When triclinic C₁₃H₁₂ClNO₂ [P1̄] is calculated with r²SCAN+rVV10 shifted to the HSE06 gap, the static refractive index n(0) is 1.83, the clamped-ion dielectric permittivity ε(∞) is 3.34, the n(589 nm) is 1.89, the long-wavelength refractive-index anisotropy is 0.501, the birefringence Δn at 589 nm is 0.599 and the Abbe number (νd) is 16.

When monoclinic BaS₃O₉ [P2₁] is calculated with r2SCAN, the elastic stiffness constant C46 is 2.9 GPa.

When rhombohedral AcIn₂KBr₆ [R3] is calculated with r²SCAN+rVV10, the mean K Bader volume is 21.7 Å3, the mean In Bader volume is 34.5 Å3, the mean Ac Bader volume is 26.3 Å3 and the mean Br Bader volume is 43.0 Å3.

We ran r2SCAN on orthorhombic FeSmB₄ [Pbam] and found that its maximum ρλ over the transport axes is 45.2 ×10⁻¹⁶ Ω m² and its spin polarization of the current is 59 %.

We ran r²SCAN+rVV10 on triclinic C₂H₃N₃OS [P1̄] and found that its hull distance is 181 meV per atom, its cohesive energy of the solid is 4.50 eV/atom and its ρ_calc is 1.84 g/cc.

We ran r2SCAN on Ca(BH4)2 [P42/m] and found that its G is 11.3 GPa, its elastic modulus is 28.6 GPa, its Poisson's ratio (μ) is 0.26, its ρ_calc is 1.19 g/cc, its hydrostatic bulk modulus is 19.1 GPa and its universal anisotropy index A^U is 1.1. In experiments on Ca(BH4)2 (phase not stated), the density is 1.069 g/cm³.

We ran r2SCAN on Cd3ZnO4 [P-43m] and found that its bandgap pressure coefficient αP is -0.4 meV/GPa, its calculated volume deformation potential of the band gap aV is 0.05 eV, its calculated V(∂Eg^dir/∂V) is 0.05 eV and its hydrostatic bulk modulus is 117 GPa.

When orthorhombic Au₃Mg₅Ba [Cmcm] is calculated with r2SCAN (remark: metallic, and in good metals electrons carry most of the heat), the B/G ratio is 2.83, the longitudinal acoustic velocity is 3.41 km s⁻¹, the transverse wave speed cT is 1.67 km s⁻¹, the average sound velocity is 1.88 km s⁻¹, the θD is 195 K and the minimum lattice contribution to the thermal conductivity is 0.46 W/(m K).